Calculated properties

orthorhombic Li3NbS2Se2 (space group Cmm2) was studied in HSE06, where its calculated VBM–CBM gap equals 3.44 eV.

Within r2SCAN+D3(BJ), HfZr3S3Se5 (space group Cm) is found to have a smallest first-neighbour distance of zirconium of 2.556 Å and a distance from zirconium to the furthest atom in its first coordination sphere of 2.695 Å.